Task: estimate the DFT-r2SCAN result for ZrCu (Pm-3m).
Answer: logarithmic volume derivative of the magnetic moment 0.56 and B 125 GPa
When ZrCu (amorphous) is measured, the bulk modulus is 121.5 GPa (ultrasonic velocity).

Q: What does r2SCAN+rVV10 give for La3Bi2Se (Immm)?
A: The real part of the relative permittivity at 633 nm is 9.5 and the imaginary part of the dielectric function at 633 nm is 8.3.

Q: What does DFT-r2SCAN give for Al2Ca3N4 (P212121)?
A: The C11 is 193 GPa, the C12 is 52.4 GPa, the C13 is 83.9 GPa, the C22 is 240 GPa, the C23 is 66.8 GPa and the C33 is 218 GPa.

Task: estimate the DFT-r2SCAN result for GaAu6Hf2 (C2/m).
Answer: hafnium 5d density of states at the Fermi energy per eV per hafnium atom 0.51, gold 5d density of states at the Fermi energy per eV per gold atom 0.053, gallium 4s density of states at the Fermi energy per eV per gallium atom 0.10 and gallium 4p density of states at the Fermi energy per eV per gallium atom 0.15

Task: estimate the DFT-r2SCAN result for Na9CeSi4S12 (C2).
Answer: V/N 21.9 Å³ per atom

Q: What does DFT-HSE06 give for InTl2CsF6 (R-3m)?
A: The calculated minimum direct band gap is 5.67 eV, the calculated electronic band gap Eg with SOC included is 5.49 eV and the calculated lowest direct bandgap including spin-orbit interaction is 5.52 eV.

Q: What does r2SCAN+rVV10 shifted to the HSE06 gap give for MnAgRbSe2 (Cmme)?
A: The calculated onset–gap separation (E_onset − E_gap) is 0.06 eV, the direct absorption onset at α = 10 μm⁻¹ is 3.03 eV, the α_direct at λ = 589 nm is 0.00 per μm and the limiting efficiency of a 0.5-micrometre-thick solar cell based on the direct absorption spectrum is 7.8 %.

Task: estimate the r2SCAN+rVV10 result for SnSr3Br8 (C222).
Answer: density-of-states mass of conduction electrons 3.3 m_e, effective DOS Nc (T = 300 K) 1.5e+20 cm⁻³, energy separation between the two lowest conduction bands 0.24 eV, effective mass of a hole (m*h) 2.2 m_e, hole DOS mass mdh 4.1 m_e and effective density of states in the valence band at 300 K 2.1e+20 cm⁻³

Q: What does r2SCAN shifted to the HSE06 gap give for EuRb3F7 (Cm)?
A: The n (λ = 589 nm, E at 10° to c) is 1.05, the 589 nm refractive index along an indicatrix axis inclined at 46° to a is 1.40 and the n (E ∥ b, λ = 589 nm) is 1.68.

Task: estimate the r2SCAN+U+rVV10 result for CrCuRbCl6 (C2).
Answer: electron band mass 25.00 m_e

Q: What does DFT-r2SCAN give for La3PtGa5O14 (P321)?
A: The bulk modulus K is 143 GPa.

Q: What does r2SCAN+U+rVV10 give for W6PCl17 (C2)?
A: The density-of-states mass of conduction electrons is 14 m_e, the effective DOS Nc (T = 300 K) is 1.4e+21 cm⁻³, the splitting between the lowest CB and the next like-spin CB is 0.00 eV, the effective mass of a hole (m*h) is 15 m_e, the hole DOS mass mdh is 8.6 m_e and the effective density of states in the valence band at 300 K is 6.3e+20 cm⁻³.

Task: estimate the DFT-r2SCAN result for Sn4Mn4La3 (Immm).
Answer: logarithmic volume derivative of the magnetic moment 0.36 and B 65.3 GPa

Task: estimate the DFT-r2SCAN result for MoFeB2 (Amm2).
Answer: ε2^inter(0.5 eV) 27, ε2^inter(0.75 eV) 26, ε2^inter(1 eV) 39, ε2^inter(1.25 eV) 40, ε2^inter(1.5 eV) 34 and ε2^inter(2 eV) 23

Q: What does r2SCAN+rVV10 give for Zr2PTe2 (R-3m)?
A: The Vzz(Te) is -4.42 ×10²¹ V/m² and the asymmetry parameter η of the Te EFG tensor is 0.00.

Q: What does r2SCAN+rVV10 give for BiRbS2 (R-3m)?
A: The bandgap pressure coefficient αP is 42.4 meV/GPa, the calculated bandgap volume deformation potential αV is -1.88 eV, the calculated hydrostatic deformation potential of the lowest direct gap (dE/d ln V) is -0.43 eV and the B is 44.3 GPa.